Simulation summary

r²SCAN run on VAgGa (P4/nmm) finished: ΔEf = -0.11 eV/atom